Relaxed structures from a DFT study of these cases:
- N on O's site with added F near the interface of amorphous Al2O3 on amorphous InGaZnO4
- N on O's site near the interface of amorphous Al2O3 on amorphous InGaZnO4

They can include metastable forms and reference structures, such as a clean host or a free molecule. Learned potentials proposed many of the starting structures, and made any amorphous part.

A periodic cell (Al52Ga20In20NO157Zn20, charge +5), relaxed in r2SCAN:
270
Lattice="11 0 0 0 11 0 0 0 25.6374" pbc="T T T"
Ga 8.28 3.687 0.31
O 7.576 9.431 0.314
O 0.23 9.884 0.258
Zn 6.972 0.242 0.497
Zn 3.512 0.543 0.528
In 2.566 3.901 0.492
O 5.686 7.217 0.831
Ga 5.686 5.273 1.052
In 10.935 6.075 1.076
In 3.485 7.421 1.142
In 9.42 9.007 1.112
O 5.882 3.145 1.184
O 8.989 5.2 1.191
O 1.339 7.701 1.168
O 3.841 5.32 1.388
O 3.394 9.779 1.403
O 3.12 2.131 1.601
O 9.062 2.501 1.562
Zn 10.969 2.819 1.639
O 0.44 0.904 1.784
Zn 1.527 9.674 1.761
O 0.922 4.408 2.151
O 6.055 0.196 2.315
Ga 5.861 2.022 2.561
O 9.795 7.428 2.564
O 8.938 10.352 2.747
O 6.403 5.426 2.845
Zn 8.573 5.747 3.029
In 4.554 9.906 3.096
Ga 10.505 0.196 3.179
O 4.186 7.797 3.221
Ga 2.894 1.872 3.377
Zn 8.778 2.772 3.39
O 0.629 9.669 3.54
O 1.384 6.67 3.747
Ga 0.051 7.878 3.844
O 7.142 2.001 3.924
O 4.634 2.535 3.882
Zn 4.992 4.542 3.886
Ga 1.518 4.802 3.85
In 6.091 7.224 3.995
O 3.197 0.187 4.066
O 1.694 2.828 4.32
In 7.533 10.886 4.259
O 9.305 4.309 4.36
O 10.108 1.292 4.603
O 3.281 5.024 4.588
O 6.016 9.347 4.585
Zn 3.063 7.021 4.748
O 7.954 6.762 4.834
Zn 1.937 10.11 4.966
Zn 10.797 3.043 5.327
Ga 5.699 2.288 5.514
O 6.074 4.137 5.567
O 0.8 4.681 5.675
O 10.776 7.942 5.679
O 5.037 6.821 5.838
In 8.07 4.814 5.945
O 2.713 8.596 5.866
O 8.762 10.102 5.921
O 6.627 0.815 6.074
In 2.692 3.769 6.225
In 8.783 8.018 6.448
In 4.807 8.778 6.412
O 4.15 2.205 6.62
Zn 0.07 6.09 6.636
In 10.221 0.542 6.725
O 1.053 10.51 6.74
O 9.776 2.647 7.059
Zn 2.684 0.756 7.187
Zn 5.461 5.439 7.185
O 9.236 6.083 7.247
Ga 0.939 8.62 7.154
O 1.513 2.351 7.259
O 6.872 8.499 7.443
O 4.211 10.406 7.465
In 7.312 10.543 7.499
O 1.482 6.922 7.627
O 7.281 4.309 7.889
O 3.847 4.546 7.909
O 10.264 8.708 8.25
O 8.877 0.485 8.428
In 8.14 2.539 8.531
Ga 4.38 2.875 8.455
In 0.272 3.122 8.743
O 5.961 1.877 8.785
Ga 4.948 0.228 8.899
Zn 8.457 5.497 8.99
O 5.91 6.28 8.995
O 3.446 1.287 9.175
Zn 1.975 6.256 9.284
O 2.314 9.067 9.321
O 6.392 10.285 9.468
O 0.173 1.202 9.586
In 6.558 8.164 9.589
O 9.516 3.903 9.656
Ga 10.073 7.97 9.933
O 1.628 4.259 9.963
Zn 1.876 0.717 10.177
Ga 4.918 5.397 10.238
O 8.362 7.112 10.155
N 2.203 9.71 10.344
O 4.578 3.56 10.405
O 3.473 6.532 10.425
In 9.543 0.286 10.486
O 0.406 6.855 10.467
O 7.989 1.827 10.623
Zn 6.068 2.103 10.792
Ga 2.797 3.409 11.188
O 9.862 9.369 11.212
O 5.556 8.705 11.424
O 2.686 9.176 11.406
O 2.289 1.75 11.741
In 9.235 3.079 11.718
Ga 4.269 7.455 11.816
In 0.869 5.478 11.885
O 5.574 6.013 11.943
Zn 7.617 6.433 12.051
O 5.376 1.162 12.273
O 10.142 1.028 12.427
O 0.063 3.616 12.433
Zn 5.694 10.313 12.363
O 2.758 4.645 12.528
O 8.211 4.691 12.476
Ga 0.927 1.396 12.928
O 8.241 7.96 13.122
Ga 9.822 9.039 13.063
Zn 4.415 4.943 13.407
O 3.365 7.636 13.35
Ga 2.158 9.11 13.391
O 0.474 8.268 13.511
O 7.867 2.205 13.735
Ga 6.014 2.023 13.76
O 0.058 5.709 13.782
O 1.565 10.832 13.761
O 5.912 3.85 13.913
Al 7.755 4.138 14.098
O 6.391 10.189 14.183
Al 10.951 4.003 14.275
Ga 7.126 8.528 14.437
O 0.592 2.292 14.463
O 9.454 9.991 14.608
Al 0.438 7.026 14.826
In 9.369 1.134 14.851
O 9.322 3.762 15.002
O 7.453 5.7 15.028
O 3.046 9.29 15.1
O 4.13 5.766 15.236
Al 3.656 7.593 15.277
O 5.668 7.656 15.313
O 5.358 1.501 15.414
O 1.979 6.8 15.571
Al 1.931 10.56 15.573
O 3.07 3.43 15.722
Al 5.808 5.772 15.83
Al 6.197 10.99 15.788
O 0.737 4.307 15.938
O 10.092 7.35 15.905
Al 2.469 5.089 16.009
Al 1.37 2.56 16.119
O 7.965 8.392 16.196
O 7.862 0.326 16.296
O 2.268 1.076 16.282
Al 8.516 6.53 16.262
Al 9.778 9.134 16.262
O 0.468 9.798 16.29
Al 4.56 2.809 16.413
O 10.457 1.892 16.631
O 5.697 4.188 16.744
Al 9.599 3.491 16.816
O 5.459 9.806 16.836
Al 6.337 8.239 17.046
O 8.835 5.104 17.262
O 3.948 7.712 17.3
O 7.931 2.807 17.361
O 6.717 6.443 17.366
Al 7.163 4.337 17.726
O 2.705 10.249 17.691
O 2.493 5.266 17.783
Al 7.847 1.145 17.873
O 4.275 2.015 17.935
Al 4.123 9.371 17.899
O 1.52 2.64 18.037
Al 0.989 9.667 17.999
Al 2.623 1.119 18.149
Al 2.696 6.913 18.338
O 10.063 9.163 18.318
O 10.28 3.542 18.537
O 1.323 8.016 18.466
Al 1.154 4.348 18.647
O 6.406 0.528 18.659
Al 10.841 1.811 18.664
O 0.822 0.232 18.812
O 9.27 0.85 18.836
O 0.101 5.783 18.813
O 6.699 8.516 18.761
Al 9.443 5.093 19.203
Al 7.181 6.816 19.239
O 8.931 6.899 19.24
Al 10.69 7.469 19.194
O 7.4 4.83 19.394
Al 5.078 1.566 19.491
Al 9.432 10.292 19.626
O 4.504 9.377 19.664
Al 6.326 9.998 19.844
O 3.309 0.943 19.878
O 3.386 6.778 19.951
O 1.851 4.271 20.337
O 0.43 1.924 20.433
O 5.891 6.439 20.403
O 5.956 2.851 20.455
O 7.962 10.157 20.51
Al 0.934 0.195 20.699
Al 6.098 4.665 20.849
Al 4.78 7.803 20.78
O 2.066 9.776 20.85
O 5.532 0.402 20.899
O 9.731 4.791 20.921
O 0.103 7.51 20.924
Al 3.725 10.54 20.945
O 10.436 10.293 21.027
Al 2.901 5.508 21.084
Al 1.258 3.018 21.468
O 6.136 8.831 21.494
O 4.333 4.621 21.679
Al 6.576 1.702 21.824
Al 0.002 5.84 21.798
Al 1.643 8.185 21.772
O 3.568 8.184 22.067
O 8.254 2.369 22.231
O 1.751 6.285 22.171
Al 7.565 9.626 22.15
O 7.169 4.878 22.331
Al 8.875 4.227 22.388
O 0.934 0.469 22.503
O 2.642 2.476 22.514
O 0.331 3.949 22.614
Al 10.573 10.216 22.842
O 3.824 10.936 22.756
Al 4.101 3.385 22.934
O 6.967 0.113 23.015
O 9.026 9.07 22.995
O 5.589 2.439 23.124
O 9.741 5.963 23.082
Al 2.406 0.851 23.273
O 0.732 8.848 23.274
Al 4.107 7.877 23.696
Al 5.319 10.79 23.708
Al 8.701 1.724 23.832
Al 6.572 5.753 23.752
O 5.01 6.42 23.778
Al 9.232 7.467 23.783
O 9.965 0.51 24.177
O 9.291 3.542 24.229
Al 0.087 3.88 24.321
O 7.555 7.155 24.275
O 5.332 9.108 24.296
O 4.046 3.458 24.71
O 2.778 7.981 24.81
O 2.069 0.491 24.922
Al 5.698 2.624 25.005
Al 1.012 8.371 25.006
O 7.491 1.94 25.139
O 6.687 4.597 25.142
O 5.198 0.791 25.196
O 1.012 5.094 25.183
O 10.244 7.624 25.242
Al 6.511 8.199 25.272
O 0.545 2.533 25.368
Al 0.38 0.704 25.484

A periodic cell (Al52Ga20In20NO157Zn20, charge +5), relaxed in r2SCAN:
270
Lattice="11 0 0 0 11 0 0 0 25.6374" pbc="T T T"
Ga 8.291 3.705 0.286
O 7.562 9.452 0.304
O 0.275 9.879 0.288
In 2.58 3.932 0.421
Zn 6.883 0.228 0.578
Zn 3.502 0.555 0.637
O 5.68 7.206 0.737
Ga 5.717 5.296 1.012
In 10.895 6.103 0.992
In 3.544 7.428 1.109
In 9.409 9.058 1.094
O 5.855 3.184 1.161
O 8.978 5.253 1.15
O 1.377 7.637 1.245
O 3.863 5.296 1.413
O 9.076 2.594 1.588
Zn 10.979 2.844 1.587
O 3.343 9.854 1.613
O 2.994 2.197 1.656
O 0.413 0.932 1.78
Zn 1.481 9.595 1.837
O 0.953 4.472 2.071
O 5.915 0.246 2.384
Ga 5.852 2.074 2.545
O 9.785 7.463 2.563
O 8.905 10.421 2.683
O 6.467 5.521 2.793
Zn 8.538 5.819 2.982
O 4.19 7.642 3.138
Ga 10.458 0.244 3.171
Ga 2.838 2.093 3.444
Zn 8.875 2.834 3.445
In 4.353 9.81 3.4
O 0.551 9.668 3.586
Zn 4.978 4.693 3.749
Ga 1.593 4.888 3.687
O 4.614 2.721 3.82
O 7.183 2.113 3.879
Ga 10.838 7.93 3.99
In 6.075 7.236 4.121
In 7.395 10.872 4.15
O 3.056 0.449 4.275
O 9.508 4.418 4.367
O 1.034 6.523 4.356
O 6.069 9.28 4.432
O 1.651 3.138 4.483
O 3.259 5.197 4.524
O 10.15 1.411 4.558
Zn 2.971 7.176 4.616
O 7.98 6.84 4.885
Zn 1.708 10.231 5.112
O 3.151 8.963 5.286
Ga 5.851 2.555 5.366
Zn 10.825 3.207 5.393
O 6.194 4.332 5.424
O 6.111 0.792 5.748
O 10.552 8.162 5.795
In 8.24 4.955 5.947
O 8.469 10.252 5.891
Zn 4.021 0.618 5.962
O 5.01 6.725 5.95
In 2.887 4.151 6.33
O 4.115 2.465 6.498
In 8.551 8.193 6.586
In 9.903 0.623 6.69
Zn 0.222 6.298 6.686
O 0.765 10.628 6.724
O 0.877 4.426 6.824
In 4.484 8.417 6.915
O 9.68 2.764 6.975
Zn 5.636 5.399 7.299
O 9.335 6.24 7.304
O 4.511 10.442 7.308
Ga 0.461 8.931 7.355
O 1.601 7.499 7.519
O 6.758 8.672 7.627
In 6.69 10.846 7.587
O 7.34 4.439 7.774
O 4.014 4.514 8.049
O 8.546 0.502 8.322
O 9.983 8.885 8.445
O 6.111 1.891 8.511
Ga 4.441 2.685 8.472
In 8.093 2.648 8.582
In 0.097 3.528 8.65
Zn 8.333 5.637 9.005
O 4.018 8.489 8.991
O 3.437 1.185 9.056
O 10.948 1.397 9.063
O 5.894 6.21 9.149
Ga 4.057 10.402 9.132
Zn 2.281 7.193 9.271
O 1.883 9.998 9.593
Zn 1.661 1.183 9.7
O 9.364 4.032 9.68
In 6.271 8.225 9.673
O 5.86 10.444 9.731
O 1.655 3.958 9.956
Ga 9.964 7.943 10.065
Ga 4.768 5.234 10.209
O 8.246 7.161 10.213
In 9.56 0.259 10.264
O 0.458 6.892 10.301
O 4.561 3.383 10.354
Zn 6.101 1.34 10.493
O 8.014 1.746 10.581
O 3.276 6.354 10.65
N 1.695 9.58 10.774
Ga 2.877 3.154 11.186
O 9.714 9.397 11.219
O 2.192 1.503 11.542
O 2.736 9.619 11.473
In 1.059 5.367 11.647
In 9.174 3.008 11.743
O 5.625 8.514 11.691
O 5.511 5.795 11.957
Zn 7.575 6.401 12.021
Ga 4.329 7.238 11.957
O 10.213 0.98 12.166
O 5.393 1.089 12.259
O 0.031 3.608 12.327
Zn 5.603 10.236 12.423
O 8.219 4.687 12.483
O 2.783 4.346 12.555
Ga 0.912 1.313 12.845
Ga 9.801 9.071 13.047
O 8.289 7.893 13.167
Zn 4.404 4.726 13.445
O 3.297 7.605 13.358
Ga 2.167 9.121 13.4
O 0.471 8.308 13.464
O 0.294 5.69 13.615
Ga 6.1 1.966 13.689
O 7.968 2.176 13.703
O 1.561 10.831 13.799
O 5.969 3.772 13.975
Al 10.994 4.014 14.142
Al 7.779 4.147 14.096
O 6.428 10.167 14.203
O 0.553 2.258 14.378
Ga 7.118 8.488 14.406
O 9.485 10.023 14.599
Al 0.489 7.003 14.706
In 9.407 1.137 14.902
O 9.372 3.841 14.961
O 7.441 5.696 15.03
O 3.083 9.293 15.094
O 4.131 5.751 15.208
Al 3.647 7.58 15.279
O 5.67 7.648 15.318
O 5.405 1.484 15.373
O 1.976 6.808 15.583
Al 1.954 10.552 15.582
O 3.09 3.422 15.688
Al 5.8 5.773 15.833
O 10.129 7.33 15.789
Al 6.229 10.981 15.787
O 0.748 4.295 15.866
Al 2.47 5.083 15.981
Al 1.37 2.557 16.057
Al 8.565 6.526 16.183
O 8.003 8.365 16.182
Al 9.815 9.107 16.202
O 7.889 0.336 16.306
O 2.271 1.083 16.264
O 0.486 9.79 16.294
Al 4.596 2.796 16.363
O 10.496 1.926 16.614
O 5.704 4.187 16.745
Al 9.665 3.553 16.769
O 5.491 9.802 16.847
Al 6.378 8.236 17.039
O 8.875 5.15 17.249
O 7.983 2.845 17.316
O 3.943 7.709 17.289
O 6.705 6.436 17.379
Al 7.193 4.37 17.691
O 2.719 10.257 17.673
O 2.492 5.264 17.76
Al 7.874 1.188 17.859
O 4.3 2.007 17.896
Al 4.134 9.366 17.879
O 1.539 2.65 18.017
Al 0.998 9.67 18
Al 2.643 1.135 18.119
Al 2.696 6.91 18.323
O 10.085 9.159 18.332
O 10.314 3.57 18.515
O 1.341 8.028 18.49
Al 10.869 1.83 18.641
Al 1.173 4.351 18.642
O 6.44 0.556 18.654
O 0.837 0.24 18.806
O 9.296 0.876 18.823
O 0.131 5.798 18.846
O 6.733 8.525 18.757
Al 9.463 5.106 19.201
Al 7.201 6.82 19.224
Al 10.7 7.487 19.209
O 8.949 6.903 19.272
O 7.425 4.825 19.376
Al 5.097 1.577 19.462
O 4.523 9.385 19.649
Al 9.45 10.312 19.611
Al 6.349 10.01 19.82
O 3.333 0.959 19.858
O 3.406 6.78 19.936
O 1.885 4.27 20.329
O 0.449 1.936 20.423
O 5.97 2.855 20.449
O 5.913 6.445 20.397
O 7.979 10.184 20.504
Al 0.949 0.211 20.69
Al 6.123 4.67 20.82
Al 4.798 7.812 20.763
O 5.549 0.407 20.889
O 9.74 4.789 20.922
O 0.108 7.529 20.945
O 2.083 9.798 20.851
Al 3.746 10.558 20.929
O 10.449 10.315 21.023
Al 2.925 5.515 21.072
Al 1.286 3.021 21.454
O 6.152 8.839 21.489
O 4.357 4.623 21.666
Al 6.589 1.702 21.803
Al 0.018 5.841 21.79
Al 1.658 8.196 21.758
O 3.576 8.195 22.054
Al 7.577 9.64 22.137
O 8.263 2.357 22.237
O 1.771 6.29 22.159
O 7.184 4.873 22.316
Al 8.882 4.204 22.375
O 0.947 0.483 22.512
O 2.659 2.476 22.514
O 0.349 3.948 22.594
O 3.839 10.948 22.75
Al 10.591 10.231 22.832
Al 4.125 3.379 22.904
O 6.991 0.125 23.028
O 9.045 9.088 22.984
O 5.598 2.412 23.122
O 9.773 5.964 23.095
Al 2.424 0.853 23.285
O 0.756 8.866 23.276
Al 6.583 5.771 23.718
O 5.02 6.445 23.744
Al 4.118 7.905 23.68
Al 5.326 10.828 23.712
Al 8.678 1.684 23.842
Al 9.253 7.481 23.754
O 9.981 0.503 24.203
O 9.3 3.527 24.224
O 7.573 7.174 24.24
Al 0.09 3.88 24.29
O 5.333 9.138 24.287
O 4.069 3.481 24.682
O 2.8 8.031 24.834
O 2.111 0.497 24.949
Al 5.708 2.629 24.997
Al 1.032 8.405 25.002
O 6.707 4.609 25.109
O 1.011 5.114 25.136
O 5.168 0.806 25.226
O 7.488 1.936 25.168
O 10.26 7.668 25.231
Al 6.524 8.218 25.231
O 0.584 2.548 25.346
Al 0.412 0.707 25.492

A periodic cell (Al52Ga20In20NO157Zn20, charge +5), relaxed in r2SCAN:
270
Lattice="11 0 0 0 11 0 0 0 25.6374" pbc="T T T"
Ga 8.293 3.733 0.29
O 7.566 9.468 0.298
O 0.278 9.885 0.281
In 2.588 3.95 0.424
Zn 6.899 0.249 0.573
Zn 3.512 0.573 0.635
O 5.673 7.221 0.718
Ga 5.73 5.326 1.031
In 10.892 6.112 1.011
In 3.55 7.441 1.111
In 9.411 9.067 1.095
O 5.87 3.222 1.165
O 8.97 5.275 1.177
O 1.38 7.643 1.265
O 3.869 5.313 1.42
O 9.089 2.61 1.576
Zn 10.99 2.853 1.569
O 3.351 9.861 1.599
O 3.017 2.211 1.662
O 0.435 0.946 1.761
Zn 1.489 9.61 1.826
O 0.963 4.473 2.068
O 5.931 0.288 2.368
Ga 5.876 2.109 2.547
O 9.787 7.487 2.588
O 8.909 10.468 2.642
O 6.464 5.584 2.823
Zn 8.51 5.871 3.006
Ga 10.464 0.271 3.143
O 4.22 7.66 3.144
Zn 8.896 2.88 3.43
In 4.386 9.823 3.369
Ga 2.879 2.089 3.451
O 0.54 9.69 3.565
Zn 5.002 4.715 3.748
Ga 1.609 4.864 3.685
O 4.64 2.742 3.833
O 7.206 2.158 3.877
Ga 10.869 7.945 4
In 7.427 10.903 4.125
O 3.107 0.441 4.275
In 6.05 7.271 4.278
O 9.534 4.435 4.376
O 1.028 6.493 4.362
O 6.109 9.321 4.363
O 10.171 1.432 4.537
O 1.678 3.121 4.486
O 3.274 5.191 4.512
Zn 2.961 7.168 4.537
O 7.985 6.832 4.935
Zn 1.688 10.285 5.078
O 3.035 8.933 5.27
Ga 5.874 2.575 5.384
Zn 10.851 3.235 5.4
O 6.197 4.364 5.46
O 6.192 0.818 5.756
O 10.662 8.161 5.826
O 8.517 10.233 5.856
Zn 4.12 0.559 5.957
In 8.278 4.938 5.976
O 4.909 6.796 6.05
In 2.93 4.112 6.31
O 4.143 2.416 6.5
In 9.931 0.645 6.641
Zn 0.322 6.307 6.627
In 8.663 8.148 6.616
O 0.783 10.654 6.715
O 0.934 4.427 6.833
O 9.708 2.78 6.97
In 3.954 8.286 7.079
O 4.629 10.289 7.211
Zn 5.647 5.438 7.311
O 9.455 6.179 7.299
Ga 0.533 8.981 7.429
In 6.828 10.714 7.479
O 1.747 7.559 7.577
O 6.959 8.612 7.683
O 7.365 4.478 7.812
O 4.027 4.481 8.04
O 8.612 0.512 8.286
O 10.005 8.812 8.431
O 6.127 1.89 8.524
Ga 4.464 2.672 8.484
In 8.104 2.639 8.567
In 0.15 3.494 8.667
O 3.472 1.119 9.044
Zn 8.467 5.606 9.007
Ga 4.315 10.492 9.04
O 0.04 1.403 9.097
O 5.779 6.265 9.12
O 4.004 8.66 9.154
Zn 2.022 7.119 9.448
O 1.458 9.913 9.431
In 6.306 8.224 9.641
O 9.399 3.981 9.69
O 6.071 10.452 9.663
Zn 1.715 0.96 9.818
O 1.645 4.035 9.994
Ga 9.892 7.907 10.064
In 9.614 0.261 10.233
Ga 4.713 5.241 10.172
O 8.206 7.111 10.218
O 0.255 6.7 10.296
O 4.53 3.392 10.356
N 1.802 9.129 10.364
Zn 6.17 1.319 10.486
O 8.06 1.72 10.562
O 3.248 6.357 10.654
Ga 2.853 3.192 11.19
O 9.816 9.382 11.197
O 2.258 9.71 11.361
O 2.213 1.546 11.583
In 0.978 5.306 11.706
O 5.606 8.553 11.65
In 9.165 2.978 11.756
O 5.493 5.815 11.935
Ga 4.321 7.271 11.903
Zn 7.54 6.373 12.024
O 10.216 0.936 12.169
O 5.416 1.085 12.234
O 0.023 3.533 12.385
Zn 5.61 10.237 12.445
O 8.234 4.676 12.492
O 2.754 4.364 12.587
Ga 0.902 1.325 12.846
Ga 9.787 9.074 13.038
O 8.264 7.911 13.133
O 3.302 7.662 13.312
Zn 4.41 4.749 13.411
Ga 2.123 9.111 13.385
O 0.442 8.28 13.463
O 0.191 5.663 13.639
Ga 6.094 1.968 13.677
O 7.963 2.164 13.692
O 1.566 10.826 13.787
O 5.965 3.776 13.96
Al 7.775 4.141 14.101
Al 10.962 3.979 14.186
O 6.429 10.169 14.212
O 0.51 2.205 14.42
Ga 7.12 8.488 14.407
O 9.475 10.014 14.598
Al 0.453 6.982 14.712
In 9.411 1.133 14.909
O 9.343 3.801 14.996
O 7.442 5.698 15.026
O 3.05 9.279 15.098
O 4.128 5.756 15.187
Al 3.636 7.582 15.26
O 5.664 7.65 15.311
O 5.405 1.487 15.365
O 1.967 6.789 15.537
Al 1.942 10.551 15.573
O 3.085 3.413 15.693
Al 5.795 5.775 15.82
O 10.115 7.326 15.815
Al 6.227 10.986 15.792
O 0.75 4.282 15.861
Al 2.47 5.075 15.966
Al 1.363 2.547 16.079
Al 8.544 6.526 16.207
O 7.991 8.37 16.182
Al 9.805 9.107 16.208
O 7.888 0.337 16.314
O 2.268 1.075 16.27
O 0.472 9.801 16.295
Al 4.593 2.793 16.362
O 10.479 1.917 16.652
O 5.695 4.192 16.738
Al 9.627 3.528 16.803
O 5.479 9.805 16.843
Al 6.363 8.238 17.035
O 7.955 2.837 17.349
O 8.858 5.137 17.259
O 3.937 7.708 17.283
O 6.706 6.438 17.371
Al 7.172 4.37 17.702
O 2.481 5.27 17.747
O 2.713 10.257 17.688
Al 7.867 1.176 17.875
O 4.301 2.005 17.897
Al 4.127 9.365 17.88
O 1.537 2.65 18.023
Al 0.992 9.675 18.001
Al 2.642 1.132 18.126
Al 2.692 6.912 18.32
O 10.08 9.162 18.336
O 10.305 3.569 18.531
O 1.334 8.027 18.478
Al 1.168 4.355 18.639
O 6.429 0.545 18.657
Al 10.861 1.828 18.651
O 0.829 0.241 18.814
O 9.285 0.876 18.844
O 0.123 5.799 18.841
O 6.72 8.525 18.753
Al 9.456 5.109 19.204
Al 7.193 6.824 19.227
Al 10.695 7.488 19.203
O 8.941 6.906 19.262
O 7.41 4.835 19.383
Al 5.094 1.576 19.467
Al 9.448 10.309 19.62
O 4.517 9.387 19.652
Al 6.342 10.008 19.825
O 3.33 0.963 19.863
O 3.399 6.786 19.935
O 1.882 4.277 20.325
O 0.447 1.94 20.431
O 5.904 6.452 20.398
O 5.968 2.858 20.45
O 7.974 10.174 20.506
Al 0.944 0.216 20.697
Al 6.115 4.676 20.825
Al 4.79 7.817 20.768
O 5.547 0.41 20.893
O 9.732 4.8 20.926
O 0.103 7.533 20.938
O 2.077 9.803 20.851
Al 3.741 10.56 20.932
O 10.444 10.321 21.032
Al 2.919 5.521 21.071
Al 1.285 3.031 21.454
O 6.145 8.842 21.494
O 4.351 4.627 21.662
Al 6.588 1.708 21.807
Al 0.014 5.849 21.791
Al 1.652 8.203 21.756
O 3.568 8.207 22.055
Al 7.571 9.645 22.142
O 8.262 2.371 22.243
O 1.767 6.299 22.157
O 7.178 4.885 22.319
Al 8.873 4.219 22.378
O 0.946 0.486 22.52
O 2.657 2.486 22.516
O 0.355 3.967 22.592
Al 10.586 10.238 22.838
O 3.837 10.958 22.75
Al 4.123 3.388 22.906
O 6.987 0.134 23.027
O 9.041 9.099 22.992
O 5.598 2.426 23.123
O 9.771 5.976 23.097
Al 2.424 0.863 23.286
O 0.747 8.867 23.276
Al 6.577 5.789 23.718
O 5.012 6.456 23.725
Al 4.113 7.917 23.68
Al 5.324 10.843 23.715
Al 8.685 1.707 23.849
Al 9.253 7.492 23.759
O 9.981 0.517 24.206
O 9.305 3.546 24.227
O 7.569 7.191 24.236
Al 0.096 3.9 24.288
O 5.327 9.152 24.287
O 4.072 3.496 24.684
O 2.794 8.034 24.837
O 2.119 0.505 24.949
Al 5.713 2.651 24.999
Al 1.029 8.408 25.001
O 6.712 4.635 25.112
O 1.007 5.132 25.146
O 5.174 0.826 25.225
O 7.49 1.958 25.169
O 10.258 7.671 25.24
Al 6.525 8.239 25.227
O 0.599 2.56 25.33
Al 0.42 0.717 25.482
